Simulation summary

With DFT-r2SCAN, we obtain for Cs2CuSTe3V (space group Pca21, No. 29) a shear modulus of 7 GPa and a Young's modulus of 17 GPa.
With r2SCAN+rVV10, we obtain for MgPdPtSb (space group F-43m, No. 216) a shear modulus of 28 GPa and a Young's modulus of 78 GPa.
Calculations on Na2CuAsS4 (space group Pc) with r2SCAN+rVV10 yield a shear modulus of 13 GPa and a Young's modulus of 33 GPa.
Calculations on As9Si13 (space group C2/m, No. 12) with DFT-r2SCAN yield a shear modulus of 17 GPa and a Young's modulus of 40 GPa.
Calculations on LiLuSn (space group F-43m) with DFT-r2SCAN yield a shear modulus of 23 GPa and a Young's modulus of 59 GPa.
Calculations on CaN2Zr (space group R-3m, No. 166) with DFT-r2SCAN yield a shear modulus of 133 GPa and a Young's modulus of 319 GPa.
With DFT-r2SCAN, we obtain for Au5Rb (space group P6/mmm, No. 191) a shear modulus of 27 GPa and a Young's modulus of 74 GPa.
With DFT-r2SCAN, we obtain for BeCr3Tc (space group R3m, No. 160) a shear modulus of 112 GPa and a Young's modulus of 270 GPa.
With DFT-r2SCAN, we obtain for BNiTa (space group Pnma, No. 62) a shear modulus of 187 GPa and a Young's modulus of 461 GPa.
With DFT-r2SCAN, we obtain for Ag3Li3Lu6Mg20S32 (space group R32, No. 155) a shear modulus of 49 GPa and a Young's modulus of 120 GPa.
With DFT-r2SCAN, we obtain for KTlRe2O8 (space group P1) a shear modulus of 8 GPa and a Young's modulus of 22 GPa.
With r2SCAN+U, we obtain for Cd2Ni3O8 (space group C2/m) a shear modulus of 60 GPa and a Young's modulus of 160 GPa.